Calculated properties

At the r2SCAN+rVV10 level, a bulk Hf₀.₅Zr₀.₅O₂ crystal with the polar Pca2_1 structure (ordered alloy, at +2% biaxial strain in its (001) plane) (remark: not checked against measurements) shows a spontaneous polarization normal to (001) (counted from cubic fluorite) of 47.4 μC/cm². According to r2SCAN+rVV10, a bulk BaTiO₃ crystal with tetragonal P4mm symmetry (at -2% biaxial strain in its (001) plane) (remark: not checked against measurements) has a spontaneous polarization normal to (001) of 45.0 μC/cm². According to r2SCAN+rVV10, bulk tetragonal (P4mm) PbTiO3 (stress-free) (remark: not checked against measurements) has a spontaneous polarization normal to (001) of 91.8 μC/cm².